According to LDA, W3Nb3PtAg [Pmmm, orthorhombic] has a ΔE_f of 0.09 eV/atom. At the PBEsol level, Cu2CoSnSe4 [Fmm2] (at 4.5 GPa) shows a magnetization M of 0.00 μB/atom. According to WC, CdZnSi2O6 [R3, rhombohedral] (+4.5% biaxial strain parallel to (0001)) has a theoretical lowest direct bandgap of 2.655 eV. According to r2SCAN, Al2PAs [Pm, monoclinic] has an electron effective mass m* of 0.32 mₑ. At the LDA level, W2SeTe3 [P-3m1, trigonal] (ordered, space group P-3m1, 20% unlike pairs) shows an electron effective mass m* of 0.52 mₑ. According to PBE, Au2PdSn2Sb [P-4m2] has a theoretical energy gap of 0.00 eV. At the r2SCAN level, PbHg5S6 [Pm, monoclinic] shows an electron effective mass m* of 0.23 mₑ. At the MACE-MPA-0 (machine-learned potential) level, AlTaO4 [Cmmm] shows a G_Hill of 111.2 GPa, a Young's modulus E in the Hill approximation of 282.0 GPa, a Poisson's ratio from the Hill-averaged bulk and shear moduli of 0.268, a longitudinal wave velocity of the polycrystalline aggregate of 7.033 km s⁻¹, an aggregate shear-wave velocity V_S of 3.961 km s⁻¹ and a Debye characteristic temperature from elastic data of 597.0 K.